Calculated properties

* acetic acid adsorbed on 4H-SiC(0001), with one H on each top Si atom, non-dissociative adsorption, θ = 1.02 nm⁻²: r2SCAN+rVV10 adsorbate net charge from Bader analysis -0.01 e, E_vac(after adsorption) − E_vac(before adsorption) -0.13 eV
* gas-phase reaction Si(CH3)3(NHSi(CH3)3) + Si(OH)(OSiH3)3 → Si(CH3)3(OSi(OSiH3)3) + Si(CH3)3(NH2), second reactant: a molecular model of a lone silanol; surface modeled: silica: PW6B95-D3(BJ)//ωB97X-D3(BJ) (remark: not checked against measurements) activation enthalpy ΔH‡ at 298 K for the singlet pathway from isolated reactants 47.6 kJ/mol
* t-Hf0.5Zr0.5O2:Al (P42/nmc) with 6.25% Al on the cation sublattice and 1.56% charge-compensating V_O on the O sublattice, +3% biaxial strain relative to the polar phase's (111) plane, lowest-energy orientation for this phase, one Hf15Zr15Al2O63 SQS cell: r2SCAN+rVV10 (remark: this method missed its lab check; the tetragonal cell is distorted, and is tetragonal only on average) mean static relative permittivity at constant strain 35.9, static κ normal to the film at fixed strain, fourfold axis about 55° off the film normal 28.4, minimum principal static dielectric constant (clamped, constant strain) 18.5, second-largest principal static permittivity at constant strain 33.4, largest principal static ε_r at constant strain 55.8
* pseudomorphic Fe on monolayer h-BN, 3 ML film: r2SCAN+rVV10 surface work function 5.28 eV, shortest adlayer–N(substrate) interatomic distance, first adlayer 2.18 angstrom, average Bader charge of the first-layer atoms 0.13 e, magnitude of the Hirshfeld spin population N↑ − N↓ per atom in the top layer 2.84 μ_B, surface-layer d-band centre with respect to the Fermi level -1.06 eV
* pristine monolayer hexagonal BN (h-BN), free-standing, with a single tantalum atom on it, adsorption site, 72-atom periodic sheet: HSE06+rVV10 on r2SCAN+rVV10 geometries energy of the highest occupied state referenced to the atom-side vacuum level -3.83 eV, LUMO energy relative to the vacuum level on the atom's side -2.11 eV
* orthorhombic Ba2Cd3Bi4 in Cmce, DFT-r2SCAN optimised structure, a_0 < c_0 < b_0: HSE06 + Boltzmann transport with a constant mean free path (remark: not checked against measurements; without dispersion, so weakly bound layers or chains may lie too far apart) three-axis average of the transverse orbital MR at a field-mean free path product of 100 T nm 3.9 %, three-axis average of the transverse orbital MR at a field-mean free path product of 1000 T nm 96 %, longitudinal orbital MR (three-axis average, field × mean free path = 100 T nm) 2.3 %, longitudinal orbital MR (three-axis average, field × mean free path = 1000 T nm) 38 %
* amorphous InGaZnO_x (In/Ga/Zn molar ratio 10/1/1), In atom (bonded to 6 O at 2.11 to 2.30 Å) (the higher in coupling of 2 such), quenched, defect-free, sample ID 3: DFT-r2SCAN (remark: such values missed their lab check, which had only other elements; a learned potential made the glass) C_Q(¹¹⁵In) 159 MHz, electric-field-gradient (EFG) asymmetry η 0.76
* a Si dangling bond (backed by three O) near the interface of SiO2 on the polar faces of 4H-SiC, 4.6 Å into the amorphous SiO2 from interface 1, the Si face, (0001), of 4H-SiC against SiO2, total charge 0, reaction: Si-Cl + H2O → Si-OH + HCl: RPBE + transition-state theory with a kT/h prefactor (remark: one path at one site in one model; an end point may not be fully relaxed; a higher saddle may be missing; not checked against measurements) log10(k_forward [s⁻¹]), ZPE included, at 125 °C -1.1, log10(k_forward [s⁻¹]), ZPE included, at 400 °C 4.8
* cubic CoSi in P213, randomly distributed substitutional C on Si sites, Si-site fraction 24%, overall site fraction 12.0/100: DFT-PBEsol (remark: many defects may have changed form on relaxing; not fully relaxed) RMS atomic displacement from lattice sites 0.27 angstrom, largest principal strain against the perfect crystal at equal volume (in any cell, uncertain by up to 2 points) 1.5 %
* amorphous InGaO_x (In/Ga = 1/2), O atom (bonded to 2 In and 2 Ga; 3.53 Å from the defect) at interstitial H (charge +1; as a hydroxyl; nearest metals Ga at 2.3 Å, In at 2.5 Å, Ga at 2.7 Å, Ga at 2.8 Å and In at 3.1 Å): HSE06 on r2SCAN geometries (remark: such values missed their lab check; a learned potential made the glass) nuclear quadrupole coupling constant C_Q of ¹⁷O -2.88 MHz
* fcc Cu, molybdenum–vacancy pair, lowest-energy structure on the migration pathway: DFT-PBEsol (remark: a rival form or path lies close; this method missed its lab check) relaxation volume 1.2 Å³
* rutile TiO2, silicon at an interstitial site, dopant-favourable growth limit, μ_Si − μ_Si(elemental) = -1.65 eV: r2SCAN with HSE06 band edges (remark: a lower state may be missing; not checked against measurements) defect formation energy of the +4 charge state for E_F at the valence band edge -10.87 eV, formation energy ΔE_f with the Fermi level at the center of the bandgap -4.12 eV
* amorphous In-Zn oxide (In:Zn = 5:1), O atom (bonded to 4 In; to 5 In without the defect; 3.57 Å from the defect) at an O vacancy (charge 0; the missing O was bonded to 3 In and 1 Zn; nearest metals In at 1.8 Å, Zn at 2.4 Å, In at 2.6 Å, In at 2.7 Å and In at 3.0 Å): DFT-r2SCAN (remark: such values missed their lab check; a learned potential made the glass; it may ionize in a larger cell) nuclear quadrupole coupling constant C_Q of ¹⁷O -1.76 MHz, electric-field-gradient (EFG) asymmetry η 0.33
* single layer of SnS-type SnSe, ε_xx = ε_yy = -2%, geometry optimized from a polar structure: DFT-r2SCAN (remark: not checked against measurements) vacuum-aligned VBM (upper-side vacuum) -4.524 eV, conduction band edge E_c relative to the vacuum level on the upper side -3.284 eV
* monoclinic HfO2 in P21/c, carbon on the oxygen site, q = +3, 3-coordinate O site, point group C1: HSE06 at r2SCAN's lattice average C–O bond length over 2 bonds to the defect C 1.388 angstrom
* gas-phase reaction CH2CHCHCHCCH → CH2CCHCHCCH + H: a collision-limit estimate on CCSD(T)//PBE0-D3(BJ) with Lindemann falloff (remark: not checked against measurements) log10(k_max / s⁻¹) at 300 °C in 100 Pa N2, with k_max an upper bound on the rate constant -20.0